DFT results

* surface reaction MoO(OH)Cl$_2$* + H* ⟶ MoOCl$_2$* + H$_2$O* on the Mo(111) slab: optB88-vdW//rev-vdW-DF2 (remark: the same calculation in rev-vdW-DF2 missed its lab check; the saddle is only one stage's, and another may be higher; DFT didn't follow the whole path) activation energy E$_a$ (reference: reactants adsorbed separately) 1.89 eV
* reaction Rh(chd)* + O* → Rh(cyclo[CH2CHCHCHCHCH])* + OH* on Rh(111), chd: 1,3-cyclohexadiene: RPBE//rev-vdW-DF2 activation energy E$_a$ (reference: reactants adsorbed separately) 1.21 eV
* conversion of the ring substituent CH(CH$_3$)$_2$ to C(CH$_3$)$_2$ in adsorbed cyclo[C(CH(CH$_3$)$_2$)CH(O)CHC(CH$_2$)CHCH] by O*, with formation of OH*, on Ru(0001): RPBE//rev-vdW-DF2 activation energy E$_a$ (reference: reactants adsorbed separately) 1.57 eV
* the reaction Al(CH3)2* + TaF5* → Al(CH3)2F* + TaF4* on Al-terminated Al3Ta(110): RPBE//rev-vdW-DF2 activation energy E$_a$ (reference: reactants adsorbed separately) 0.12 eV